Sc₂Cu₃ [Cmce] by r2SCAN → Drude plasma frequency 3.30 eV, r.m.s. Fermi speed 2.68 ×10⁵ m/s, product of electrical resistivity ρ and carrier mean free path λ 13.3 ×10⁻¹⁶ Ω m², minimum plasma energy ħω_p 2.87 eV, plasma frequency along the direction where it is highest 3.81 eV, figure of merit ρλ along the optimal transport axis 10.4 ×10⁻¹⁶ Ω m²
D019 titanium trialuminide by r2SCAN → Drude plasma frequency 4.51 eV, r.m.s. Fermi speed 4.77 ×10⁵ m/s, product of electrical resistivity ρ and carrier mean free path λ 12.2 ×10⁻¹⁶ Ω m², minimum plasma energy ħω_p 4.48 eV, plasma frequency along the direction where it is highest 4.58 eV, figure of merit ρλ along the optimal transport axis 11.0 ×10⁻¹⁶ Ω m²
ThPaNi₂As₂ [P3̄m1] by r2SCAN → Drude plasma frequency 2.52 eV, r.m.s. Fermi speed 2.49 ×10⁵ m/s, product of electrical resistivity ρ and carrier mean free path λ 20.2 ×10⁻¹⁶ Ω m², minimum plasma energy ħω_p 1.87 eV, plasma frequency along the direction where it is highest 3.48 eV, figure of merit ρλ along the optimal transport axis 10.8 ×10⁻¹⁶ Ω m²
Zr5Au4Al [P4/mmm] by r2SCAN → Drude plasma frequency 5.04 eV, r.m.s. Fermi speed 4.51 ×10⁵ m/s, product of electrical resistivity ρ and carrier mean free path λ 9.77 ×10⁻¹⁶ Ω m², minimum plasma energy ħω_p 3.40 eV, plasma frequency along the direction where it is highest 5.68 eV, figure of merit ρλ along the optimal transport axis 7.67 ×10⁻¹⁶ Ω m²
Sr₅CaAu₆ [Immm] by r2SCAN → Drude plasma frequency 5.39 eV, r.m.s. Fermi speed 6.67 ×10⁵ m/s, product of electrical resistivity ρ and carrier mean free path λ 12.0 ×10⁻¹⁶ Ω m², minimum plasma energy ħω_p 5.24 eV, plasma frequency along the direction where it is highest 5.59 eV, figure of merit ρλ along the optimal transport axis 11.4 ×10⁻¹⁶ Ω m²
Sr₂NiGa₃ [Pmm2] by r2SCAN → Drude plasma frequency 4.06 eV, r.m.s. Fermi speed 4.66 ×10⁵ m/s, product of electrical resistivity ρ and carrier mean free path λ 15.7 ×10⁻¹⁶ Ω m², minimum plasma energy ħω_p 2.89 eV, plasma frequency along the direction where it is highest 4.58 eV, figure of merit ρλ along the optimal transport axis 13.4 ×10⁻¹⁶ Ω m²
V₆AlSb [Amm2] by r2SCAN → Drude plasma frequency 2.14 eV, r.m.s. Fermi speed 2.33 ×10⁵ m/s, product of electrical resistivity ρ and carrier mean free path λ 26.7 ×10⁻¹⁶ Ω m², minimum plasma energy ħω_p 1.67 eV, plasma frequency along the direction where it is highest 2.54 eV, figure of merit ρλ along the optimal transport axis 19.3 ×10⁻¹⁶ Ω m²
Y₂RhIrAl [Imm2] by r2SCAN → Drude plasma frequency 3.51 eV, r.m.s. Fermi speed 4.39 ×10⁵ m/s, product of electrical resistivity ρ and carrier mean free path λ 19.8 ×10⁻¹⁶ Ω m², minimum plasma energy ħω_p 2.37 eV, plasma frequency along the direction where it is highest 4.88 eV, figure of merit ρλ along the optimal transport axis 12.0 ×10⁻¹⁶ Ω m²
Ni₄Cu₃Ga₂ [P3̄m1] by r2SCAN → Drude plasma frequency 5.21 eV, r.m.s. Fermi speed 6.63 ×10⁵ m/s, product of electrical resistivity ρ and carrier mean free path λ 12.3 ×10⁻¹⁶ Ω m², minimum plasma energy ħω_p 3.50 eV, plasma frequency along the direction where it is highest 5.88 eV, figure of merit ρλ along the optimal transport axis 9.79 ×10⁻¹⁶ Ω m²
YNi₄As [Cmmm] by r2SCAN → Drude plasma frequency 4.46 eV, r.m.s. Fermi speed 3.90 ×10⁵ m/s, product of electrical resistivity ρ and carrier mean free path λ 10.6 ×10⁻¹⁶ Ω m², minimum plasma energy ħω_p 3.85 eV, plasma frequency along the direction where it is highest 4.98 eV, figure of merit ρλ along the optimal transport axis 9.46 ×10⁻¹⁶ Ω m²
Ca3HfNb3N8 [R-3m] by r2SCAN → Drude plasma frequency 3.04 eV, r.m.s. Fermi speed 5.25 ×10⁵ m/s, product of electrical resistivity ρ and carrier mean free path λ 28.1 ×10⁻¹⁶ Ω m², minimum plasma energy ħω_p 2.73 eV, plasma frequency along the direction where it is highest 3.18 eV, figure of merit ρλ along the optimal transport axis 26.2 ×10⁻¹⁶ Ω m²
Ti₃NiPd₂ [Cmmm] by r2SCAN → Drude plasma frequency 4.39 eV, r.m.s. Fermi speed 3.39 ×10⁵ m/s, product of electrical resistivity ρ and carrier mean free path λ 9.31 ×10⁻¹⁶ Ω m², minimum plasma energy ħω_p 4.17 eV, plasma frequency along the direction where it is highest 4.66 eV, figure of merit ρλ along the optimal transport axis 8.41 ×10⁻¹⁶ Ω m²